Calculated properties

Crystal & Symmetry & System & Functional & Remark & Electron affinity [eV] \\
\hline
ordered ZnSe$_{0.6}$Te$_{0.4}$ (11$\bar{2}$0) surface & R3m, No. 160 & film thickness 4.1 Å & r2SCAN & - & 2.97 \\
NiCO5 & P1 & sheet, 2 layers & rVV10 & doubtful: the run may have ended in a false, metastable or unconverged electronic or spin state & 6.27 \\
S$_2$Se$_4$Sn$_2$Zr & - & 2D form & MS2 & doubtful & 5.55 \\
Ga3Al2P2Sb3 & R3m & (11-20) surface, 4.1 Å film & PBEsol & - & 3.76 \\
Ag$_2$GeHgSe$_3$Te (010) surface & Cm, No. 8 & film thickness 12.6 Å & PBEsol & - & 4.94 \\
CaMgP2Se6 & R3 & sheet, 3 layers & HSE06+D3 & - & 3.71 \\
HfTiS4 & P21 & (100) surface, 11.6 Å film & HSE06 & - & 5.29 \\
IrAsTe & P21/c & (001) surface, 12.4 Å film & r2SCAN & - & 4.57 \\
H$_6$Rb$_3$Rh (110) surface & Fm$\bar{3}$m, No. 225 & film thickness 6.1 Å & HISS & - & 1.08 \\
As$_2$Ga$_4$NP (100) surface & I$\bar{4}$2m, No. 121 & film thickness 13.3 Å & r²SCAN+D3(BJ) & - & 4.44 \\
ordered Cd$_{0.8}$Hg$_{0.2}$Se$_{0.2}$Te$_{0.8}$ (010) surface & Cm, No. 8 & film thickness 4.5 Å & HISS & - & 3.27 \\
Sr2YTaO6 & P21/c & (010) surface, 5.9 Å film & r²SCAN+D3(BJ)-ATM & - & 1.55 \\
PdSeO$_3$ (palladium selenite) & - & 2D form & HSE06 & doubtful: it relaxed to a cell whose proportions differ from the given one's by over 8% & 3.60 \\
ordered Ga$_{0.5}$Al$_{0.5}$N (100) surface & Pca2$_1$, No. 29 & film thickness 10.9 Å & LDA & - & 3.76 \\
At$_2$Pb & P6$_3$mc, No. 186 & 2D form, layer count 2 & HSE06 & - & 3.75 \\
HfZrSSe3 & Cm & sheet, 3 layers & HSE06+D3 & doubtful & 5.06 \\
HMnCl3 & - & sheet & r²SCAN+rVV10 & - & 3.57 \\
AgBaSe$_3$Y (110) surface & Cmcm, No. 63 & film thickness 4.0 Å & HSE06 & - & 3.10 \\
ordered Sc$_{0.25}$In$_{0.25}$Al$_{0.5}$N (11$\bar{2}$0) surface & P3m1, No. 156 & film thickness 5.0 Å & HSEsol & - & 3.28 \\
F$_6$SnSr (001) surface & Fm$\bar{3}$m, No. 225 & film thickness 8.7 Å & HISS+SOC & - & 2.96 \\
KZn4P3 & R-3m & (11-20) surface, 10.0 Å film & PBEsol & - & 3.66 \\
ordered In$_{0.5}$Ga$_{0.5}$P (010) surface & Cm, No. 8 & film thickness 8.0 Å & PBEsol+D3(BJ) & - & 3.96 \\
As$_2$BaCaCd (110) surface & Cmc2$_1$, No. 36 & film thickness 8.6 Å & PBEsol & - & 2.25 \\
BeSe$_2$Zn (110) surface & Pmn2$_1$, No. 31 & film thickness 10.2 Å & r²SCAN+rVV10 & - & 3.65 \\
BaMgS$_2$ & - & (001)-oriented slab, ~9 Å thick, indexed on the ordered crystal's axes, outermost Ba replaced by Pb & HSE06 & - & 3.49 \\
H$_6$RuSr$_2$ (111) surface & Fm$\bar{3}$m, No. 225 & film thickness 13.0 Å & HISS+SOC & - & 0.68 \\
S$_2$Sb$_6$Se$_2$Te$_5$ & C2/m, No. 12 & 2D form, layer count 2 & HISS & doubtful: this k-mesh is coarse for a metal & 4.41 \\
CdSnO$_3$ (cadmium metastannate) & P2$_1$/m, No. 11 & (010) surface, film thickness 8.1 Å & HSEsol & - & 4.54 \\
Cs$_2$HgK$_2$Sb$_2$ (11$\bar{2}$0) surface & R$\bar{3}$m, No. 166 & film thickness 15.2 Å & TM & - & 2.28 \\
Cl$_6$KLiMn (11$\bar{2}$0) surface & P312, No. 149 & film thickness 9.3 Å & PBEsol & - & 6.46 \\
ordered In$_{0.5}$Ga$_{0.5}$P$_{0.5}$Sb$_{0.5}$ (11$\bar{2}$0) surface & P3m1, No. 156 & film thickness 6.3 Å & r2SCAN & - & 4.60 \\
LaAuAsH & P3m1 & (11-20) surface, 6.5 Å film & sX-LDA & - & 4.02 \\